{"compound": "wurtzite magnesium selenide", "system": "neutral copper at an interstitial site, 36-atom supercell, Mg-rich conditions", "method": "RPBE", "remark": "doubtful: it includes the strain energy of another functional's geometry", "formation energy [eV]": 2.51}
{"compound": "NiAs-type chromium antimonide", "system": "(10-10) facet, film 10.1 angstroms in thickness", "method": "DFT-LDA", "near-EF spin polarization [%]": 32.71, "largest atomic spin magnetic moment [μB]": 2.648}
{"compound": "BaSrNb2O6", "space_group": "Fm-3m", "system": "La substituting for Sr, 1 in 4", "method": "DFT (PBE)", "unit cell dimension a [Å]": 8.197, "average distance from the dopant site to its 12 nearest neighbors [Å]": 2.860, "atomic volume change ΔΩ/Ω0 [%]": 0.154}
{"compound": "hexagonal sodium bismuthide", "space_group": "P6_3/mmc", "measured": "a = 5.448, c = 9.655 Å (Na3As type)", "method": "DFT (PBEsol)", "unit cell dimension a [Å]": 5.410, "c-axis lattice parameter [Å]": 9.628}